crystal & space group & system & method & result \\
\hline
Pb2HgSe3 & Immm & - & DFT-r2SCAN & atomic volume 27.6 A^3/atom \\
Ag$_{3}$Na$_{2}$RbP$_{2}$ & R-3m & - & PBEsol+D3(BJ) & hole effective mass m$_{h}$* harmonically averaged over directions 0.155 m_e \\
hexagonal tantalum diboride & - & +3.6% uniaxial strain along [11-20] & MS2 & near-Fermi-level density of states (DOS, window half-width ≈ 0.2 eV) 0.329 states/eV per atom; ⟨v$_{F}$⟩ 8.762 10⁵ m/s; energy relative to the unstrained structure 18.29 meV atom⁻¹; axial stress under uniaxial loading (tensile positive) 16.86 GPa \\
In$_{2}$Si$_{7}$ & P-31m & - & DFT-r2SCAN & density 4.374 g/cc; mean nearest-neighbour (NN) spacing 2.669 angstrom; lattice parameter a 5.075 angstrom; unit-cell edge length c 7.255 angstrom; avg. NN distance at the Si site (12 neighbors) 2.915 angstrom \\